compound & space group & functional & remark & result \\
\hline
Nb$_4$MoS$_8$ & P6$_3$/mmc & r²SCAN & metallic, and in good metals electrons carry most of the heat & K/G 1.39; v$_l$ 6.06 km s⁻¹; shear sound velocity 3.67 km s⁻¹; Debye sound velocity v$_D$ 4.06 km s⁻¹; θ$_{Debye}$ 458 K; κ$_{min}$ 1.1 W m-1 K-1 \\
Hf$_6$In$_2$N & P$\bar{3}$m1 & r²SCAN & - & N 2p orbital occupancy per atom 4.1; occupied N 2p band center relative to the Fermi level -5.44 eV \\
Y$_2$Ni$_2$Ga & Immm & r²SCAN & - & hyperbolic bandwidth 0.00 eV; mean imaginary part of the interband dielectric function from 800 to 2500 nm 33 \\
Ba$_3$La$_3$ScTe$_8$ & R$\bar{3}$m & r2SCAN+rVV10 & - & ΔE$_f$ -1.84 eV atom⁻¹ \\
(NH$_4$)$_4$P$_2$O$_7$ & C2/c & r2SCAN+SOC & - & spin splitting ΔE$_{VB}$ 0.00 meV; coefficient α of the SOC-induced valence-band spin splitting 0.00 eV Å; SOC-induced conduction-band spin splitting 0.00 meV; linear spin-splitting coefficient of the conduction band 0.00 eV Å \\
Mg$_3$Ag$_4$Ge & I4/mmm & r²SCAN & - & reflectance at 450 nm 68 %; reflectance at 550 nm 66 %; reflectance at 633 nm 66 %; reflectance at 650 nm 67 % \\
Ni$_2$CuZn$_6$ & P$\bar{3}$m1 & r²SCAN & - & electronic DOS at the Fermi energy 0.37 per eV per atom \\
Ag$_2$CuP$_4$O$_{12}$ & C2/c & r2SCAN shifted to the HSE06 gap & - & n(0) 1.66; electronic contribution to the dielectric constant 2.75; 589 nm refractive index 1.68; optical birefringence (λ → ∞) 0.047; birefringence at 589 nm 0.055; reciprocal dispersive power 49 \\
MoNiRh & Imm2 & r²SCAN & - & magnitude of the Ni quadrupole coupling constant 3.61 MHz; highest pure quadrupole resonance frequency of nickel 1.83 MHz; V$_{zz}$ at the Rh nucleus 4.17 ×10²¹ V/m²; electric field gradient asymmetry η at the rhodium nucleus 0.51 \\
Ba8Sr6Ir & R-3 & r²SCAN & - & site-resolved magnetic moment (Sr) 0.03 Bohr magnetons; site-resolved magnetic moment (Ir) 0.04 Bohr magnetons \\
Bi3O4F & P2/c & r²SCAN & - & conduction-band effective mass at 28° from [101] 0.39 m_e; electron m* (∥ b) 0.51 m_e; effective electron mass m*$_e$ (∥ [10$\bar{1}$]) 0.69 m_e \\
MnSeO$_4$·5H$_2$O & P$\bar{1}$ & r2SCAN+U+rVV10 & - & elastic stiffness C44 12.3 GPa; elastic stiffness C55 18.6 GPa; elastic stiffness C66 17.3 GPa; elastic stiffness C14 -0.7 GPa; elastic stiffness C15 -1.1 GPa; elastic stiffness C16 1.3 GPa \\
YScGaGe & Amm2 & r²SCAN & - & V$_{zz}$ at the Y nucleus -2.86 ×10²¹ V/m²; electric field gradient asymmetry η at the yttrium nucleus 0.57; V$_{zz}$ at the Sc nucleus -1.06 ×10²¹ V/m²; electric field gradient asymmetry η at the scandium nucleus 0.14; magnitude of the Sc quadrupole coupling constant 5.63 MHz; highest pure quadrupole resonance frequency of scandium 1.21 MHz \\
ZrSn(PO$_4$)$_2$ & C2/m & r²SCAN & - & bulk modulus 64 GPa \\
Ni2Pt2GeSi & P4mm & r²SCAN & - & interband ε$_2$ at 3 eV 14; interband ε$_2$ at 5 eV 11 \\
Ca$_3$Si$_2$P$_4$ & P2$_1$/c & r²SCAN & - & K/G 1.37; v$_l$ 6.93 km s⁻¹; shear sound velocity 4.21 km s⁻¹; Debye sound velocity v$_D$ 4.66 km s⁻¹; θ$_{Debye}$ 496 K; κ$_{min}$ 1.1 W m-1 K-1 \\